Computed values

With PBE, we obtain for substitutional Hf on the Zr site in Co7Zr4Ge6 (#229) (25% Hf substitution) a density of states within about 0.4 eV of the Fermi level of 0.521 states/eV per atom.
With PBEsol, we obtain for a neutral vacant Pb site (6-fold site) in shandite-type Pb2Rh3Se2 (28-atom cell, μi = μi(pure element)) a formation energy of 1.76 eV.
Calculations on the (110) surface of TiCrN2 (P4/mmm) (8.3 Å film) with LDA (remark: doubtful: it includes the strain energy of another functional's geometry) yield a surface energy of 1.64 J/m2.
With PBE+D3(BJ), we obtain for the (0001) face of Li3Bi (lithium bismuthide) (#194) (t_film = 4.3 Å) an electron affinity of 1.57 eV.
Calculations on Lu substituting for Ba in BaSrPt2As2 (P-3m1) (1 in 4) with PET-OMat-S (machine-learned potential) yield a substitution energy of 0.33 eV.
With PBEsol, we obtain for a neutral Si vacancy (site 7 of 9) in GeSi3 (P3m1) (48-atom cell) a mean outward shift of the defect site's first shell of neighbours of -0.117 Å and a largest shift of a host atom of 0.473 Å.
Calculations on the (11-20) face of BeMgO2 (#156) (t_film = 4.5 Å) with LDA (remark: doubtful: it includes the strain energy of another functional's geometry) yield a surface energy of 1.39 J/m2.
Calculations on Al2Ga3PSb4 (#8) with PBE yield a mean distance from Sb to its 4 nearest neighbours of 2.679 Å.
With PBE, we obtain for a 2D form of ZrS2 (zirconium disulfide) an ionization energy of 6.36 eV.
With PET-MAD-S 1.6 (machine-learned potential), we obtain for CuPt-ordered GaAlAs2 (R3m) a highest zone-centre vibration of the computed cell of 384.0 cm⁻¹.
Calculations on Ni3S4 (trinickel tetrasulfide) (#141) with PBEsol yield a lattice constant a of 6.580 Å and a lattice constant c of 9.306 Å.
With PBE, we obtain for Hg5Se2Te3 (#160) a volume of 34.3 Å³/atom.